formula  system  theory  remark  mean Cl-Zn ICOHP (added Cl bonded to 1 Zn) [eV]  mean Cl-Zn bond order ICOBI (added Cl bonded to 1 Zn)
reorganized amorphous InGaZnO4 surface with OH termination after HCl adsorption to a coverage of 5.2 nm⁻²  lateral cell area of 1.16 nm²  r²SCAN+rVV10  a rebuilt layer, which a real surface needn't reach; from a provisional projection; one patch of a glass that a learned potential made  -1.92  0.29